DFT results

Task: estimate the r²SCAN result for Cu2RhTi2Al in I4/mmm (remark: doubtful: the cell and its end members may not have kept one structure).
Answer: energy of mixing from Cu2RhAl3 and Cu2RhTi3 in the P4/mmm structure -72.56 meV/atom

Q: What does PBEsol give for Cu4Rh2TiAl5 in I4/mmm (remark: doubtful: the cell and its end members may not have kept one structure)?
A: The energy of mixing from Cu2RhAl3 and Cu2RhTi3 in the P4/mmm structure is -56.75 meV/atom.